Calculations on SrAu2Ga in Pnma, orthorhombic with r2SCAN meta-GGA yield an absolute value of the nuclear quadrupole coupling constant of gallium of 24.2 MHz and a highest ν_NQR(Ga) of 12.1 MHz. With r2SCAN shifted to the HSE06 gap, we obtain for AlVO4 (aluminum orthovanadate) in P-1, triclinic a refractive index n at 31° from [100] (λ = 589 nm) of 1.99, a refractive index n at 45° from [010] (λ = 589 nm) of 2.03 and a refractive index at 589 nm in another direction 45° from the b axis of 2.08. Calculations on ScRh2Si2 in I4/mmm, tetragonal with r2SCAN meta-GGA yield a mean net atomic charge of Sc from Bader analysis of 1.66 e, a mean net atomic charge of Rh from Bader analysis of -1.17 e and a mean net atomic charge of Si from Bader analysis of 0.34 e. With r2SCAN meta-GGA, we obtain for Ba8Rh3Ag2 in C2/m a density of states at the Fermi level of 0.55 per eV per atom.